DFT results

When hexagonal RbBaAlF6 (P63mc, no. 186) is calculated with r²SCAN+rVV10, the magnetic moment is 0.00 Bohr magnetons per atom.